cubic Pr12Ni6Cd in Im-3 | r²SCAN+rVV10 | modulus of rigidity 19 GPa | elastic modulus (E) 51 GPa
cubic ruthenium ditelluride, (201) surface plane | r²SCAN+rVV10 | surface formation energy 1.43 J/m2
triclinic ZnSc11W12O48 in P1 | r²SCANh | formation energy -2.82 eV per atom
hexagonal Nd3AgSiS7 in P63 | the study of doping limits (r²SCAN, against HSE06's band edges) | EC − EF at the n-type doping limit 0.91 eV
rhombohedral Ta2Cr2C3 in R-3m, (0001) surface plane, slab: large | BEEF-vdW, on RPBE's structures | adsorption energy ΔE_O calculated with the BEEF-vdW functional -1.38 eV
rhombohedral Bi6MoO12 in R-3 | G0W0 from r²SCAN | computed Eg (G0W0) 2.75 eV
orthorhombic Hf3GaN in Cmcm | r2SCAN | magnetization M 0.00 Bohr magnetons per atom
trigonal ordered Mg0.8Cd0.2Se in P3m1, neutral Mg vacancy defect, μ_Mg at the Mg-rich limit | r²SCAN+rVV10 | defect formation enthalpy ΔHf 5.43 eV
orthorhombic potassium triniobate in Cmcm | r2SCAN | calculated density 4.08 g cm⁻³ | signed distance to the hull of all other phases (positive above) 4 meV atom⁻¹ | E_coh per atom 6.42 eV per atom
trigonal BiRu2O6 in P-31m | r2SCAN | calculated density 7.31 g cm⁻³ | signed distance to the hull of all other phases (positive above) 28 meV atom⁻¹ | E_coh per atom 4.71 eV per atom
Bi12CoIn3O28 in C2 | r2SCAN | compression modulus 104 GPa
monoclinic ordered CdSiAs0.5P1.5 in C2 | G0W0 from r²SCAN (with r²SCAN's spin-orbit coupling added) | computed Eg^dir (G0W0+SOC) 1.99 eV | smallest vertical gap minus band gap by single-shot GW including spin-orbit effects 0.00 eV